First-principles data

H-terminated Si(001)-(2×1), reaction Si2H6(g) + H* → SiH3* + SiH4(g) (exchange with a surface group; the molecule's Si atom gives one of its own H atoms to the leaving group, and takes the surface's) at a surface Si atom, 2.36 nm² surface cell | transition-state theory on rev-vdW-DF2//r²SCAN+rVV10 (remark: not checked against measurements) | log10 of the rate constant of crossing the barrier in s⁻¹ (from the adsorbed state, 800 °C) 4.5